compound	case	functional	remark	log10 r (r in s⁻¹ per free site), from the gas phase at 1 Torr and 100 °C	log10 r (r in s⁻¹ per free site), from the gas phase at 1 Torr and 200 °C	log10 r (r in s⁻¹ per free site), from the gas phase at 1 Torr and 300 °C	log10 r (r in s⁻¹ per free site), from the gas phase at 1 Torr and 400 °C	log10 k (s⁻¹) for barrier crossing from the adsorbed state, 100 °C	log10 k (s⁻¹) for barrier crossing from the adsorbed state, 200 °C
germanium (100)-(2×1) surface passivated with one OH and one H per dimer, OH groups in a line on one side of the dimer row	reaction O-H* + SiCl4 → O-SiCl3* + HCl (first ligand exchange), 1.28 nm² simulation cell	transition-state theory on r2SCAN+rVV10	this method missed its lab check on barriers	2.0	1.8	1.6	1.6	8.2	9.3